SrAg2Te2 (C2/c) by HSE06 => d_min(Ag–any atom) 2.739 Å
PdAuP2 (P-3m1), under 2 GPa by GGA-PBEsol => single-crystal elastic constant C44 -3.48 GPa
β-Mo2N, [110], [001] shear strain component = +3.6% by HSE06 => density of states within about 0.2 eV of the Fermi energy 0.522 states/eV per atom
Mn4GaSi3 (R3) by GGA-PBEsol => density of states within about 0.2 eV of the Fermi energy 0.651 states/eV per atom, spin polarisation near the Fermi level -30.08 %, maximum atom-resolved spin moment 1.367 μB